Calculated properties

Task: estimate the DD-RSH-CAM result for C on Mg's site in Mg3CdTe4 (P-43m) (an ordered alloy).
Answer: emission FWHM at room temperature for electron capture in charge state +1 0.33 eV

Q: What does HSE06 hybrid DFT give for Wᵢ in ordered AlSb₀.₅As₀.₅ (#115) (chemically ordered alloy) (remark: a lower state may be missing; this method missed its lab check on levels)?
A: The luminescence band width at room temperature for capture of a hole by the defect with charge 0 is 0.20 eV.

Q: What does DD-RSH-CAM give for Bᵢ in ordered AlSb₀.₇₅As₀.₂₅ (#215) (chemically ordered alloy) (remark: a lower state may be missing; a charge may not be stable; this method missed its lab check on levels)?
A: The luminescence band width at room temperature for capture of a hole by the defect with charge 0 is 0.36 eV.

Q: What does HSE06 hybrid DFT give for La_Nb in B-niobium(V) oxide (remark: a charge may not be stable)?
A: The emission FWHM at room temperature for electron capture in charge state +1 is 0.83 eV.

Q: What does HSE06 hybrid DFT give for Li_Al in luzonite Ga₀.₇₅Al₀.₂₅As (chemically ordered alloy) (remark: not converged with the cell's size)?
A: The emission FWHM at room temperature for electron capture in charge state -1 is 0.35 eV.

Q: What does HSE06 hybrid DFT give for Ru_Al in ordered Ga₀.₂₅Al₀.₇₅P (#215) (chemically ordered alloy)?
A: The emission FWHM at room temperature for electron capture in charge state +1 is 0.27 eV.

Task: estimate the HSE06 hybrid DFT result for Ni_Al in ordered Ga₀.₇₅Al₀.₂₅P (#215) (chemically ordered alloy) (remark: this method missed its lab check on levels).
Answer: luminescence band width at room temperature for capture of a hole by the defect with charge -2 0.24 eV

Task: estimate the DD-RSH-CAM result for Cd_Zr in zircon-type ZrSiO₄ (remark: a charge may not be stable).
Answer: emission FWHM at room temperature for electron capture in charge state -1 0.83 eV

Task: estimate the DD-RSH-CAM result for Feᵢ in LiNbO3-type lithium tantalate (remark: a lower state may be missing; the guest may have taken a host atom's site; this method missed its lab check on levels).
Answer: luminescence band width at room temperature for capture of a hole by the defect with charge +2 0.74 eV

Q: What does HSE06 hybrid DFT give for Pb on Al's site in InAlP2 (P-4m2) (remark: this method missed its lab check on levels)?
A: The luminescence band width at room temperature for capture of a hole by the defect with charge 0 is 0.30 eV.